DFT results

At the r2SCAN+rVV10 level, a (11-20) slab of MgHgTe2 (R3m) shows an adsorption energy (Ead) of an intact H2O molecule with the exchange-correlation functional employed of -1.17 eV.
According to r²SCAN, Li2SrSe2 (P-3m1) has a r2SCAN-calculated ε_inf of 4.37.
At the the study of a defect in HSE06 (in r2SCAN+rVV10's lattice) level, the Ni_i defect in Tl2HfO3 (P2_1/m) shows an EC − ED (HSE06) of 0.14 eV and a deepest defect level from the nearest band edge (HSE06) of 0.92 eV.
At the RPBE level, a (0 1 1) slab of ZrNi2Zn3 (Imm2) (slab: large) shows an Ead of H using RPBE of -0.52 eV, a DFT-RPBE CO adsorption energy of -1.296 eV and a RPBE-calculated ΔE_ads(H) − ΔE_ads(CO) of 0.77 eV.
According to r²SCAN, the (11-2) surface of Hf3ZrO8 (P-1) has a semilocal EA of 2.75 eV and a semilocal ionisation potential IP = E_vac − EV of 7.18 eV.
According to r²SCAN, MgZrBi (P4/nmm) has an incompressibility of 67 GPa.
According to r²SCAN, Al2Sn2O7 (C2/c) has a mass density of 4.72 g/cm3, a formation energy ΔEcp relative to the most competing phases of 157 meV/atom and a cohesive energy of 5.42 eV atom⁻¹.
At the r²SCAN level, a (0001) slab of La2Pt6Al (R-3m) (remark: on (0001), S next to La and Pt, H to La) shows a r²SCAN barrier height ΔE‡ for dissociating adsorbed H2S of 0.27 eV and a r2SCAN transition-state energy for H2S dissociation of -0.648 eV.
According to r²SCAN, Sr2Au5Sn3 (Ibam) has a ΔEf of -0.57 eV atom⁻¹.
According to r²SCAN, a (3 1 1) slab of Zr5O2N (C2/c) (remark: on (311), with the saddle 0.43 eV below the gas) has a r2SCAN activation energy for H2 dissociation from the gas phase of 0 eV.
According to r²SCAN, Cu2MgSiSe2S2 (C2) has a mass density of 4.13 g/cm3, a formation energy ΔEcp relative to the most competing phases of 22 meV/atom and a cohesive energy of 3.88 eV atom⁻¹.
According to HSE06, In15GaSb16 (Cm) has a computed energy band gap of 0.35 eV.